Simulation summary

Q: What does r²SCAN give for La8Rh3Ir [Cm]?
A: The heat of formation is -0.58 eV atom⁻¹.

Q: What does r²SCAN give for NbCoZn [P-62m]?
A: The heat of formation is -0.08 eV atom⁻¹.

Q: What does r²SCAN give for Ba2Pt4GeSb3 [P-4m2]?
A: The heat of formation is -0.87 eV atom⁻¹.

Task: estimate the r2SCAN+rVV10 result for Ca2In3Bi3 [Pmmm].
Answer: heat of formation -0.45 eV atom⁻¹

Task: estimate the r²SCAN result for K2TiHF7 [P21/m].
Answer: heat of formation -3.20 eV atom⁻¹

Q: What does r²SCAN give for Y3Au2Ga4 [C2/m]?
A: The heat of formation is -0.85 eV atom⁻¹.

Q: What does r²SCAN give for LaMn4Si2 [Cmmm]?
A: The heat of formation is -0.41 eV atom⁻¹.

Task: estimate the r²SCAN result for Th4CSe3 [Cmmm].
Answer: heat of formation -1.45 eV atom⁻¹

Q: What does r2SCAN+rVV10 give for TlIn5Cl6 [C2/m]?
A: The heat of formation is -0.97 eV atom⁻¹.

Task: estimate the r²SCAN result for LaNiRhGaSb [P4/nmm].
Answer: heat of formation -0.82 eV atom⁻¹

Task: estimate the r²SCAN result for LaC [C2/m].
Answer: heat of formation -0.25 eV atom⁻¹

Task: estimate the r²SCAN result for Fe2RhPd [P4/mmm].
Answer: heat of formation -0.13 eV atom⁻¹